First-principles data

Calculations on Ta2VCN2 (Pm) with PBEsol yield an electrical resistivity at 300 K of 27.8 uOhm cm.
Calculations on WIr2Si2 (P-3m1) with r2SCAN yield an electrical resistivity at 300 K of 35.4 uOhm cm.
With PBEsol, we obtain for SrZnSn (P63/mmc) (remark: doubtful) an electrical resistivity at 300 K of 67.7 uOhm cm.
Calculations on BaAgSi3 (I4mm) with PBEsol yield an electrical resistivity at 300 K of 17.3 uOhm cm.
Calculations on SrCaAuZn (Amm2) with PBEsol yield an electrical resistivity at 300 K of 23.3 uOhm cm.
Calculations on Hf3SnH (Pm-3m) with PBEsol (remark: doubtful) yield an electrical resistivity at 300 K of 157.1 uOhm cm.
Calculations on Nb2B3 (Imm2) (lattice fixed to that of W2B3) with PBEsol yield an electrical resistivity at 300 K of 21.0 uOhm cm.
Calculations on HfPdZnSi2 (I-4m2) with r2SCAN yield an electrical resistivity at 300 K of 37.8 uOhm cm.
Calculations on Ti3W5 (Im-3m) with PBEsol yield an electrical resistivity at 300 K of 15.9 uOhm cm.
Calculations on Hf4C3O (Cmmm) with r2SCAN yield an electrical resistivity at 300 K of 15.3 uOhm cm.
Calculations on SrScIn (P4/nmm) with PBEsol (remark: doubtful) yield an electrical resistivity at 300 K of 88.1 uOhm cm.
Calculations on VW3 (Immm) with PBEsol yield an electrical resistivity at 300 K of 4.1 uOhm cm.
With PBEsol, we obtain for YCoAl5 (P4/mmm) an electrical resistivity at 300 K of 9.8 uOhm cm.
Calculations on In2NAs (P3m1) (+1.5% biaxial strain in the (10-10) plane) with r2SCAN (remark: doubtful) yield an electrical resistivity at 300 K of 59.5 uOhm cm.
With PBEsol, we obtain for TiMoCu (P4/nmm) (+0.75% biaxial strain in the (100) plane) an electrical resistivity at 300 K of 12.8 uOhm cm.
With PBEsol, we obtain for MoRh6Sn (P4/mmm) an electrical resistivity at 300 K of 15.8 uOhm cm.